Simulation summary

Crystal; Symmetry; Theory; Lattice constant a [Å]; Lattice constant c [Å]; Density [g/cm³]; Mean distance to the nearest neighbour [Å]
tetragonal Fe2MnTi3; P4/mmm, no. 123; DFT (PBEsol); 2.927; 8.802; 6.832; 2.530